Computed values

| formula | space group | system | method | remark | result |
|---|---|---|---|---|---|
| AlSiS3 | P-31m | - | r²SCAN+rVV10 | - | electron affinity E_EA of the free-standing monolayer 3.19 eV; vertical distance between the top and bottom atoms of a layer 3.07 angstrom; layer strain upon isolation from the bulk 0.0 %; d_interlayer (bulk) 6.41 angstrom; shortest interlayer contact distance d_min 3.77 angstrom |
| AgAu2PS4 | I222 | - | r²SCAN+rVV10 | - | electron affinity E_EA of the free-standing monolayer 3.60 eV; vertical distance between the top and bottom atoms of a layer 2.63 angstrom; d_interlayer (bulk) 4.48 angstrom; shortest interlayer contact distance d_min 3.41 angstrom |
| Fe7Sb10O18Br8 | P-1 | - | r²SCAN+U+rVV10 | - | electron affinity E_EA of the free-standing monolayer 3.25 eV; M_tot (monolayer) 12 μB per formula unit; vertical distance between the top and bottom atoms of a layer 5.70 angstrom; d_interlayer (bulk) 7.65 angstrom; shortest interlayer contact distance d_min 3.56 angstrom |
| NbSe2 | P-6m2 | layer: kind 1 of 3 | r²SCAN+rVV10 | - | electron affinity E_EA of the free-standing monolayer 5.52 eV; M_tot (monolayer) 1 μB per formula unit; vertical distance between the top and bottom atoms of a layer 3.35 angstrom; layer strain upon isolation from the bulk -0.2 %; d_interlayer (bulk) 6.36 angstrom; shortest interlayer contact distance d_min 3.60 angstrom |
| FeMoCl6 | P-31c | - | r²SCAN+U+rVV10 | - | electron affinity E_EA of the free-standing monolayer 5.64 eV; M_tot (monolayer) 2 μB per formula unit; vertical distance between the top and bottom atoms of a layer 2.76 angstrom; layer strain upon isolation from the bulk 0.2 %; d_interlayer (bulk) 5.79 angstrom; shortest interlayer contact distance d_min 3.62 angstrom |
| SrTe2F10 | C2/c | - | r²SCAN+rVV10 | - | electron affinity E_EA of the free-standing monolayer 1.83 eV; vertical distance between the top and bottom atoms of a layer 6.50 angstrom; d_interlayer (bulk) 7.91 angstrom; shortest interlayer contact distance d_min 2.82 angstrom |
| C4H8CaO10P2 | P2/c | - | r²SCAN+rVV10 | - | electron affinity E_EA of the free-standing monolayer 2.17 eV; vertical distance between the top and bottom atoms of a layer 10.77 angstrom; d_interlayer (bulk) 12.34 angstrom; shortest interlayer contact distance d_min 1.63 angstrom |
| BiSe2 | C2/m | - | r²SCAN+rVV10 | - | electron affinity E_EA of the free-standing monolayer 4.16 eV; vertical distance between the top and bottom atoms of a layer 3.35 angstrom; d_interlayer (bulk) 5.58 angstrom; shortest interlayer contact distance d_min 3.19 angstrom |
| Sb2S3 | R-3m | - | r²SCAN+rVV10 | - | electron affinity E_EA of the free-standing monolayer 5.05 eV; vertical distance between the top and bottom atoms of a layer 6.49 angstrom; layer strain upon isolation from the bulk -0.2 %; d_interlayer (bulk) 9.29 angstrom; shortest interlayer contact distance d_min 3.60 angstrom |
| InTeI | P21/c | - | r²SCAN+rVV10 | - | electron affinity E_EA of the free-standing monolayer 4.05 eV; vertical distance between the top and bottom atoms of a layer 4.87 angstrom; d_interlayer (bulk) 7.19 angstrom; shortest interlayer contact distance d_min 4.04 angstrom |
| ReCl3 | R-3m | - | r²SCAN+rVV10 | - | electron affinity E_EA of the free-standing monolayer 5.50 eV; vertical distance between the top and bottom atoms of a layer 6.86 angstrom; layer strain upon isolation from the bulk -0.5 %; d_interlayer (bulk) 6.77 angstrom; shortest interlayer contact distance d_min 3.51 angstrom |
| Ca(H2PO4)2·H2O | P-1 | - | r²SCAN+rVV10 | - | electron affinity E_EA of the free-standing monolayer 0.99 eV; vertical distance between the top and bottom atoms of a layer 11.92 angstrom; d_interlayer (bulk) 11.71 angstrom; shortest interlayer contact distance d_min 1.62 angstrom |
| UI2F | R3m | - | r²SCAN+rVV10 | - | electron affinity E_EA of the free-standing monolayer 3.74 eV; M_tot (monolayer) 3 μB per formula unit; vertical distance between the top and bottom atoms of a layer 4.40 angstrom; d_interlayer (bulk) 7.82 angstrom; shortest interlayer contact distance d_min 4.21 angstrom |
| GeO | Imm2 | - | r²SCAN+rVV10 | - | electron affinity E_EA of the free-standing monolayer 2.92 eV; vertical distance between the top and bottom atoms of a layer 2.31 angstrom; d_interlayer (bulk) 6.49 angstrom; shortest interlayer contact distance d_min 4.17 angstrom |
| CaBiF6 | C2/m | - | r²SCAN+rVV10 | - | electron affinity E_EA of the free-standing monolayer 7.42 eV; M_tot (monolayer) 1 μB per formula unit; vertical distance between the top and bottom atoms of a layer 2.70 angstrom; d_interlayer (bulk) 4.10 angstrom; shortest interlayer contact distance d_min 2.76 angstrom |
| CaSO4·2H2O | C2/c | - | r²SCAN+rVV10 | - | electron affinity E_EA of the free-standing monolayer 1.13 eV; vertical distance between the top and bottom atoms of a layer 6.70 angstrom; d_interlayer (bulk) 7.63 angstrom; shortest interlayer contact distance d_min 1.84 angstrom |
| Cu2PtCl6 | R-3 | - | r²SCAN+rVV10 | - | electron affinity E_EA of the free-standing monolayer 5.23 eV; vertical distance between the top and bottom atoms of a layer 2.74 angstrom; layer strain upon isolation from the bulk 0.5 %; d_interlayer (bulk) 5.70 angstrom; shortest interlayer contact distance d_min 3.60 angstrom |
| Mn2VI6 | C2/m | - | r²SCAN+U+rVV10 | - | electron affinity E_EA of the free-standing monolayer 3.22 eV; M_tot (monolayer) 13 μB per formula unit; vertical distance between the top and bottom atoms of a layer 3.36 angstrom; layer strain upon isolation from the bulk 0.0 %; d_interlayer (bulk) 6.83 angstrom; shortest interlayer contact distance d_min 4.23 angstrom |
| AcSI | R-3m | - | r²SCAN+rVV10 | - | electron affinity E_EA of the free-standing monolayer 3.22 eV; vertical distance between the top and bottom atoms of a layer 7.83 angstrom; layer strain upon isolation from the bulk 0.0 %; d_interlayer (bulk) 11.05 angstrom; shortest interlayer contact distance d_min 4.29 angstrom |
| Pm2GeCl2 | R-3m | - | r²SCAN+rVV10 | 4f levels left out | electron affinity E_EA of the free-standing monolayer 4.30 eV; vertical distance between the top and bottom atoms of a layer 6.50 angstrom; layer strain upon isolation from the bulk 0.0 %; d_interlayer (bulk) 9.28 angstrom; shortest interlayer contact distance d_min 3.70 angstrom |
| PtTeSe4 | C2/m | - | r²SCAN+rVV10 | - | electron affinity E_EA of the free-standing monolayer 4.55 eV; vertical distance between the top and bottom atoms of a layer 3.18 angstrom; d_interlayer (bulk) 5.93 angstrom; shortest interlayer contact distance d_min 3.65 angstrom |
| PbS | Pnma | - | r²SCAN+rVV10 | - | electron affinity E_EA of the free-standing monolayer 2.53 eV; vertical distance between the top and bottom atoms of a layer 2.87 angstrom; d_interlayer (bulk) 5.89 angstrom; shortest interlayer contact distance d_min 3.38 angstrom |
| GdI3 | R-3 | - | r²SCAN+rVV10 | - | electron affinity E_EA of the free-standing monolayer 4.16 eV; vertical distance between the top and bottom atoms of a layer 3.54 angstrom; layer strain upon isolation from the bulk 0.5 %; d_interlayer (bulk) 6.95 angstrom; shortest interlayer contact distance d_min 4.23 angstrom |
| Cu2(OH)3Cl | P21/m | - | r²SCAN+rVV10 | - | electron affinity E_EA of the free-standing monolayer 4.58 eV; vertical distance between the top and bottom atoms of a layer 3.95 angstrom; d_interlayer (bulk) 5.66 angstrom; shortest interlayer contact distance d_min 2.24 angstrom |
| ZrGeTe3Se | Cmc21 | - | r²SCAN+rVV10 | - | electron affinity E_EA of the free-standing monolayer 3.91 eV; vertical distance between the top and bottom atoms of a layer 7.64 angstrom; d_interlayer (bulk) 8.41 angstrom; shortest interlayer contact distance d_min 3.68 angstrom |
| MnPdO4 | C2/m | - | r²SCAN+U+rVV10 | - | electron affinity E_EA of the free-standing monolayer 6.32 eV; vertical distance between the top and bottom atoms of a layer 1.97 angstrom; d_interlayer (bulk) 4.32 angstrom; shortest interlayer contact distance d_min 2.88 angstrom |
| BSe | Fmm2 | - | r²SCAN+rVV10 | - | electron affinity E_EA of the free-standing monolayer 2.92 eV; vertical distance between the top and bottom atoms of a layer 3.58 angstrom; d_interlayer (bulk) 7.26 angstrom; shortest interlayer contact distance d_min 4.02 angstrom |
| CrSb2S4Br | C2/m | - | r²SCAN+rVV10 | - | electron affinity E_EA of the free-standing monolayer 4.26 eV; vertical distance between the top and bottom atoms of a layer 2.99 angstrom; d_interlayer (bulk) 4.39 angstrom; shortest interlayer contact distance d_min 3.14 angstrom |
| Mn2HfSe6 | C2/m | - | r²SCAN+rVV10 | - | electron affinity E_EA of the free-standing monolayer 5.12 eV; vertical distance between the top and bottom atoms of a layer 3.13 angstrom; d_interlayer (bulk) 6.03 angstrom; shortest interlayer contact distance d_min 3.66 angstrom |
| C17H11NdO11 | P-1 | - | r²SCAN+rVV10 | 4f levels left out | electron affinity E_EA of the free-standing monolayer 2.64 eV; vertical distance between the top and bottom atoms of a layer 7.99 angstrom; d_interlayer (bulk) 6.24 angstrom; shortest interlayer contact distance d_min 1.65 angstrom |
| InSnTe | R-3m | - | r²SCAN+rVV10 | - | electron affinity E_EA of the free-standing monolayer 4.27 eV; vertical distance between the top and bottom atoms of a layer 9.22 angstrom; layer strain upon isolation from the bulk -0.2 %; d_interlayer (bulk) 12.54 angstrom; shortest interlayer contact distance d_min 4.21 angstrom |
| AcHAt2 | R3m | - | r²SCAN+rVV10 | - | electron affinity E_EA of the free-standing monolayer 2.68 eV; vertical distance between the top and bottom atoms of a layer 4.69 angstrom; layer strain upon isolation from the bulk 0.0 %; d_interlayer (bulk) 8.13 angstrom; shortest interlayer contact distance d_min 4.28 angstrom |